## RbFr$_2$Sb (P6$_3$/mmc, No. 194)
HSE06 results
volume: 56 Å³/atom

## TiCdK$_2$O$_4$ (I-4, No. 82), Zr atom occupying a Ti lattice site (ZrTi), 1 of 4 replaced
HSE06 results
computed widest gap near the Fermi level: 4.398 eV
computed gap between filled and empty levels: 4.398 eV

## TlKRb$_2$Br$_4$ (P2/m, No. 10), Te atom occupying a Br lattice site (TeBr) (next to 2 K, 3 Rb and 1 Tl), 1 of 16 replaced
r2SCAN results
substitution energy: 3.0 eV

## cherepanovite (rhodium monoarsenide), (100)-oriented surface, film 8.4 angstroms in thickness
r2SCAN results
density of states within about 0.2 eV of the Fermi level: 0.606 states/eV per atom

## In$_2$V$_3$HfC$_2$ (P3m1, No. 156)
r2SCAN results
lattice constant a: 3.093 Å
lattice constant c: 13.84 Å
density: 8.473 g/cm³
mean distance to the nearest neighbour: 2.288 Å
shortest distance between two atoms: 2.039 Å

## Sb$_2$SeTe$_2$ (P2$_1$/m, No. 11), neutral vacant Sb site (VSb) (next to 1 Se and 5 Te), 40 atoms per supercell, pure elements as reference
r2SCAN+D3(BJ) results
remark: doubtful
defect formation energy: 1.3 eV

## InIrO$_4$ (110) surface (I4$_1$md, No. 109), film 9.3 angstroms in thickness
MACE-MPA-0 (machine-learned potential) results
surface energy: 0.9 J/m2

## V3Au2 (I4/mmm), (110) surface, 4.3 Å film
r2SCAN+SOC results
density of states within about 0.2 eV of the Fermi level: 0.855 states/eV per atom

## In$_5$Ag$_2$Sr (100) surface (Immm, No. 71), film 11.0 angstroms in thickness
BEEF-vdW results
density of states within about 0.2 eV of the Fermi level: 0.503 states/eV per atom

## In$_3$PAs$_2$ (Imm2, No. 44)
PBEsol results
lowest optical phonon at the zone centre (negative if imaginary): 53.40 cm⁻¹

## BiPdCa (110) surface (F-43m, No. 216), film 7.1 angstroms in thickness
PBEsol results
surface energy: 0.8 J/m2

## CdBaS$_2$O$_8$ (P-1, No. 2)
r2SCAN results
volume: 14 Å³/atom